Formula, Space group, Functional, Result
tetragonal Mn2ZrF8, #82, r²SCAN+U, average spin moment ms per Mn site including the moments it induces 5 μ_B
HfNi4Ru, F-43m, DFT (r2SCAN), magnitude of ms(Hf) with SOC 0.16 μ_B; magnitude of ms(Ni) with SOC 0.51 μ_B; magnitude of ms(Ru) with SOC 0.87 μ_B; net spin magnetisation including spin-orbit coupling 2.35 μB per formula unit
tetragonal ScZr2Rh3, #123, DFT (r2SCAN), unscreened intraband plasma energy 5.61 eV; lowest unscreened intraband plasma energy over electric-field directions 5.53 eV; lowest plasmon energy 11.27 eV; quasi-static Q_LSPR (−ε1/ε2) at 633 nm 0.23; solar absorptance of an opaque sample 41 %; luminous transmittance of a 10 nm thick film 42 %
moganite (silicon dioxide), -, DFT (r2SCAN), DOS effective mass md* of the conduction band 0.50 m_0; effective density of states in the conduction band at 300 K 8.9e+18 cm⁻³; splitting between the lowest and second-lowest conduction bands 2.88 eV; effective mass of a hole (m*h) 5.6 m_0; density of states effective mass of holes 8.4 m_0; effective density of states for holes at T = 300 K 6.1e+20 cm⁻³
cubic Ca2CrH6, #225, DFT (r2SCAN), real part of the dielectric function at 633 nm 4.7; Im(ε) at 633 nm 0.54
cubic MgHfRhCu, #216, DFT (r2SCAN), interband part of Im ε(ω) at a photon energy of 3 eV 14; interband part of Im ε(ω) at a photon energy of 5 eV 11
orthorhombic Cu3Au4Ga, #51, DFT (r2SCAN), perceptual lightness L* 84; CIE 1976 a* coordinate 4; CIELAB yellow-blue coordinate b* 11; C* (CIELAB color) 12
Ba3Ga5, P63/mmc, DFT (r2SCAN), number of 5p electrons per barium atom in filled states 5.9; occupied Ba 5p band centre relative to EF -14.37 eV; number of 4s electrons per gallium atom in filled states 1.2; occupied Ga 4s band centre relative to EF -6.19 eV; number of 4p electrons per gallium atom in filled states 2.6; occupied Ga 4p band centre relative to EF -2.65 eV
orthorhombic ScCo2AlC, #63, DFT (r2SCAN), interband part of Im ε(ω) at a photon energy of 0.5 eV 51; interband part of Im ε(ω) at a photon energy of 0.75 eV 24; interband part of Im ε(ω) at a photon energy of 1 eV 29; interband part of Im ε(ω) at a photon energy of 1.25 eV 24; interband part of Im ε(ω) at a photon energy of 1.5 eV 22; interband part of Im ε(ω) at a photon energy of 2 eV 17
SrCa3Ag4, Pmm2, DFT (r2SCAN), Sr 4d PDOS at EF (states/eV/Sr atom) 0.80; Ca 3d PDOS at EF (states/eV/Ca atom) 0.55; Ag 4d PDOS at EF (states/eV/Ag atom) 0.028
orthorhombic IrIn4S, #74, DFT (r2SCAN), interband part of Im ε(ω) at a photon energy of 3 eV 12; interband part of Im ε(ω) at a photon energy of 5 eV 10
cubic Ta3Al3C, #227, DFT (r2SCAN), interband part of Im ε(ω) at a photon energy of 3 eV 15; interband part of Im ε(ω) at a photon energy of 5 eV 13
orthorhombic Ba2OS, #31, hybrid DFT (HSE06), theoretical Eg^dir 3.26 eV; theoretical band gap including spin-orbit coupling 3.24 eV
hexagonal Pd6Si2B, #189, DFT (r2SCAN), interband part of Im ε(ω) at a photon energy of 3 eV 13; interband part of Im ε(ω) at a photon energy of 5 eV 7.2
tetragonal Mn3Pt12Zn, #123, DFT (r2SCAN), magnitude of ms(Mn) with SOC 4.04 μ_B; net spin magnetisation including spin-orbit coupling 13.20 μB per formula unit
monoclinic BaMgMoF7, #14, r²SCAN+U shifted to the HSE06 gap, "refractive index at 589 nm in a direction 37° from the a axis 1.59; n at 589 nm along the indicatrix axis 40° from the crystallographic c axis 1.60; n (E ∥ b, λ = 589 nm) 1.61"